DFT results

Formula; Symmetry; Case; Functional; Remark; Result
(110) V3W3N4 surface; #99; slab thickness = 8.2 Å; MS-B86bl; -; N(E) within ~0.2 eV of EF 0.655 states/eV per atom
(110) Mg2NiAg surface; #225; slab thickness = 4.5 Å; PBEsol; -; N(E) within ~0.2 eV of EF 0.590 states/eV per atom
Fe2PdNi6; -; (001)-oriented film, slab thickness of about 7 Å, indexed in the ordered cell, Ni atoms nearest the surface replaced with Pt; SOGGA; -; "N(E) within ~0.2 eV of EF 1.100 states/eV per atom; spin polarization ratio near the Fermi energy -67.24 %; maximum local spin moment 2.931 Bohr magnetons"
IrCoAl2; #123; -; PBEsol; -; "N(E) within ~0.2 eV of EF 0.289 states/eV per atom; spin polarization ratio near the Fermi energy 25.28 %; maximum local spin moment 0.293 Bohr magnetons"
(010) Y2Hf2N3 surface; #12; slab thickness = 5.0 Å; PBEsol; -; N(E) within ~0.2 eV of EF 0.628 states/eV per atom
Ni2GaP; -; (010) film, about 8 Å thick (on the ordered crystal's own axes); OFR2; -; N(E) within ~0.2 eV of EF 0.558 states/eV per atom
Sc6Ag5Sn; Immm; (001) surface, 14.4 Å film; PBEsol; -; N(E) within ~0.2 eV of EF 0.987 states/eV per atom
(11-20) BaAuSn surface; #194; slab thickness = 9.4 Å; rev-vdW-DF2; -; N(E) within ~0.2 eV of EF 1.084 states/eV per atom
(100) Ta2Al3 surface; #43; slab thickness = 4.6 Å; PBEsol; -; N(E) within ~0.2 eV of EF 0.681 states/eV per atom
NdNiSb2; #129; -; PBEsol; doubtful; "N(E) within ~0.2 eV of EF 2.540 states/eV per atom; spin polarization ratio near the Fermi energy 73.74 %"
Ca6ZnGa; #139; -; PBEsol; -; "N(E) within ~0.2 eV of EF 0.760 states/eV per atom; Hill-averaged shear modulus GH 17.25 GPa; Young's modulus (Voigt–Reuss–Hill average) 42.13 GPa; elastic stiffness c11 46.97 GPa; elastic stiffness c12 13.11 GPa; elastic stiffness c13 17.65 GPa"
(110) Co4Pt5Zn surface; #123; slab thickness = 3.8 Å; HSE06; doubtful: the cells may be in different spin or electronic states, so their differences needn't come from the stated change; "N(E) within ~0.2 eV of EF 0.301 states/eV per atom; spin polarization ratio near the Fermi energy -33.11 %; maximum local spin moment 2.557 Bohr magnetons"
(10-10) Sc3GaO surface; #194; slab thickness = 21.0 Å; HSEsol; -; N(E) within ~0.2 eV of EF 0.758 states/eV per atom
Ta5Rh4Pd; P4/mmm; (101) surface, 11.2 Å film; r²SCAN+SOC; -; N(E) within ~0.2 eV of EF 0.784 states/eV per atom
NbSnSe4; #12; two-dimensional (2D) nanosheet, 1-layer; optB88-vdW; -; N(E) within ~0.2 eV of EF 0.528 states/eV per atom
YCu4As2; P42/mnm; (100) surface, 11.0 Å film; r2SCAN; -; N(E) within ~0.2 eV of EF 0.233 states/eV per atom
(010) PtSbSe surface; #31; slab thickness = 20.7 Å; HSE06; -; N(E) within ~0.2 eV of EF 0.393 states/eV per atom
(001) scandium monogermanide surface; #141; slab thickness = 10.0 Å; r2SCAN; -; N(E) within ~0.2 eV of EF 0.735 states/eV per atom
Nb3W3Mo2; #71; -; r²SCAN+D3(BJ)-ATM; -; N(E) within ~0.2 eV of EF 0.458 states/eV per atom
(101) Sc3Pt2In surface; #123; slab thickness = 12.6 Å; vdW-DF2; -; N(E) within ~0.2 eV of EF 0.708 states/eV per atom
(010) AgAl3 surface; #59; slab thickness = 8.0 Å; r2SCAN; doubtful; N(E) within ~0.2 eV of EF 0.319 states/eV per atom
Sc6Au5Ag; -; (010)-oriented film, ~7 Å thick ({110} of the parent cubic lattice), outermost Au replaced by Li; HSE06; -; N(E) within ~0.2 eV of EF 0.979 states/eV per atom
(101) CaZr4Zn5 surface; #123; slab thickness = 6.6 Å; r2SCAN; -; N(E) within ~0.2 eV of EF 1.056 states/eV per atom
(001) VGa2Al8 surface; #2; slab thickness = 20.8 Å; MS-B86bl; -; N(E) within ~0.2 eV of EF 0.521 states/eV per atom